Calculated properties

Within GGA-PBEsol, CaMgTe2 [R-3m] is found to have a C13 of 29.74 GPa, a C33 of 77.27 GPa, a C44 of 29.97 GPa, a Hill-averaged Poisson ratio of 0.254, a polycrystalline longitudinal elastic wave velocity vl of 4.159 km s⁻¹ and a transverse elastic wave velocity in the polycrystal of 2.390 km s⁻¹.
triclinic ordered Al0.5Ga1.5S3 [P1] was studied in HSE06, where its cell volume per atom equals 22 Å³ per atom.
Within r²SCAN, tetragonal SrHfPdAs2 [I-4m2] is found to have a cell volume per atom of 23 Å³ per atom.
orthorhombic CrFe2Pd2 [Fmmm] was studied in rMS-RPBEl (remark: doubtful: the cell and its end members may not have kept one structure), where its E_mix (ref. Cr3Pd2 and Fe3Pd2, both I4/mmm) equals 45.79 meV per atom.